| formula | space group | case | theory | remark | result |
|---|---|---|---|---|---|
| B2 AlSc(110) | Pm-3m | 21.3 Å film | DFT (r2SCAN) | doubtful: it includes the strain energy of another functional's geometry | surface energy σ 1.36 J m⁻² |
| Ni2PtFe(110) | Pmmm | 6.4 Å film | DFT (PBE) | - | magnetization M 1.20 Bohr magnetons per atom |
| Cu3NiAl4 | Im-3m | - | DFT (PBE) | - | near-Fermi-level density of states (DOS, window half-width ≈ 0.4 eV) 0.231 states/eV per atom; formation energy referenced to the Pm-3m phases of NiAl and CuAl -25.48 meV per atom |
| β-BiKS2(11-20) | - | 6.1 Å film | PBE0@PBE | - | electron affinity (EA) 2.93 eV |